First-principles data

## InB3P2Sb2 (R3m), (11-20) surface plane, 5.6 Å thick layer
r2SCAN results
surface energy per unit area: 0.80 J/m²

## TiW2 (P-3m1), (11-20) surface, 6.7 Å film
MACE-MPA-0 (machine-learned potential) results
surface energy per unit area: 2.77 J/m²

## SnSiO4 (Cmmm), (010) surface plane, 9.8 Å thick layer
PBE results
surface energy per unit area: 1.15 J/m²

## AuCu3Sn4 (P-3m1), (10-10) surface, 3.7 Å film
PBE results
surface energy per unit area: 0.55 J/m²

## KIn4 (I4/mmm), (100) surface plane, 7.4 Å thick layer
PBE results
surface energy per unit area: 0.40 J/m²

## ScTaFeCo (P4mm), (110) surface plane, 4.3 Å thick layer
r2SCAN results
remark: doubtful: it includes the strain energy of another functional's geometry
surface energy per unit area: 2.05 J/m²

## NaMnH4 (Cmmm), (010) surface, 10.2 Å film
PET-OMat-S (machine-learned potential) results
surface energy per unit area: 0.08 J/m²

## InGaN2 (Pmn21), (100) surface plane, 10.2 Å thick layer
PET-OMat-S+D3(BJ) (machine-learned potential) results
surface energy per unit area: 1.59 J/m²

## ZrRuN2 (R-3m), (11-20) surface plane, 8.2 Å thick layer
PBEsol results
surface energy per unit area: 3.14 J/m²

## VMo4 (Fmmm), (010) surface, 4.4 Å film
PBE results
surface energy per unit area: 2.72 J/m²

## Al2NP (P-4m2), (100) surface, 16.0 Å film
MACE-MPA-0 (machine-learned potential) results
surface energy per unit area: 0.85 J/m²

## MgZnO2 (C2/m), (010) surface plane, 6.1 Å thick layer
PBE results
surface energy per unit area: 1.62 J/m²

## Cr2In (I4/mmm), (110) surface, 4.3 Å film
LDA results
remark: doubtful: it includes the strain energy of another functional's geometry
surface energy per unit area: 1.66 J/m²

## anatase-type ZrO2 (I41/amd), (100) surface plane, 8.1 Å thick layer
PBE results
surface energy per unit area: 0.83 J/m²
experiment: ZrO2 (monoclinic, P21/c): mean surface energy = 2.9 J/m² (surface enthalpy, hydrated surface, averaged over facets, calorimetry on nanoparticles)

## Al5PAs4 (I-4), (100) surface plane, 13.4 Å thick layer
PBEsol results
surface energy per unit area: 1.39 J/m²

## Co2GaAl2 (P3m1), (11-20) surface, 6.0 Å film
SevenNet-0 (machine-learned potential) results
surface energy per unit area: 1.50 J/m²